First-principles data

r2SCAN+SOC run on Ta5Mo (C2/m), (1 0 0)-oriented surface, 14.7 Å film finished: vacuum work function = 3.8 eV
HSE12s run on RhIn2, (10-10) film, about 13 Å thick finished: vacuum work function = 4.2 eV
r²SCAN run on Pd4CuIn (C2/m), (110) surface, 10.4 Å film finished: vacuum work function = 4.7 eV
r²SCAN run on Ti4AlSiN2 (P-6m2), (11-20) surface, 7.4 Å film finished: vacuum work function = 3.4 eV
AM05 run on ZrNi2Ga, (110) film, about 8 Å thick, with Al for the outermost Ga finished: vacuum work function = 3.5 eV
LDA run on rock salt PuTe, (1 1 0)-oriented surface, 4.3 Å film finished: vacuum work function = 3.6 eV
GGA-PBEsol run on Pt2Cu (Pnma), (0 0 1)-oriented surface, 12.2 Å film finished: vacuum work function = 5.1 eV
GGA-PBEsol run on Mn2PtNi9 (P-3m1), (0001) surface, 18.4 Å film finished: vacuum work function = 5.1 eV
GGA-PBEsol run on Mg6RhAg2 (P-3m1), (10-10)-oriented surface, 8.0 Å film finished: vacuum work function = 3.8 eV
HSE run on Au2GaSb (I-42d), (1 1 0)-oriented surface, 11.2 Å film (remark: doubtful: the cells may differ in a second way, such as a distortion that only some of them made, so their differences needn't come from the stated change) finished: vacuum work function = 4.6 eV
r²SCAN run on La2Sc4Ge3O2 (I4/mmm), (1 0 1)-oriented surface, 4.2 Å film finished: vacuum work function = 2.6 eV
r²SCAN run on TiMnIrZn (F-43m), (1 1 0)-oriented surface, 6.3 Å film (remark: doubtful) finished: vacuum work function = 4.6 eV